First-principles data

B3LYP gives Hg3SnO2F6 (space group R-3m) a magnetic moment of 0.00 μB per atom.